Simulation summary

[HSE06 hybrid DFT] Ni₂SiO₄ olivine: decrease in HSE06 Eg on switching to the FM configuration = 0.12 eV, HSE06 band gap Eg for ferromagnetic ordering = 4.84 eV
[HSE06 hybrid DFT] LiCr3TeO8 [R3m]: decrease in HSE06 Eg on switching to the FM configuration = 0.53 eV, HSE06 band gap Eg for ferromagnetic ordering = 1.87 eV